Calculated properties

4H-SiC, complex formed by O incorporated on the C sublattice and the C vacancy ($\mathrm{O_{C}}$–$\mathrm{V_{C}}$), 4H polytype, charge -1, spin 1/2, on the hexagonal site of C and the quasi-cubic site of C, about Cs symmetry by HSE06 -> net spin on all the C atoms 0.32 electrons, net spin on all the O atoms 0.03 electrons, net spin on all the Si atoms 0.65 electrons